First-principles data

DFT-LDA predicts that zinc-blende AlN co-doped with 4.17% Ca on the cation sublattice and 4.17% O on the anion sublattice (stress-free, one quasi-random Al46Ca2N46O2 cell) (remark: not checked against measurements) has an E − E_wz of 53.0 meV per formula unit. LAK on r²SCAN geometries gives an O atom (bonded to 3 In; 3.95 Å from the defect) at interstitial H (charge +1; as a hydroxyl; nearest metals Zn at 2.5 Å, In at 2.7 Å, Ga at 3.2 Å, Ga at 3.4 Å and Zn at 3.5 Å) in InGaZnO4 in a low-density amorphous state at 5.24 g/cm³ (remark: such values missed their lab check; a learned potential made the glass) a C_Q(¹⁷O) of 4.30 MHz.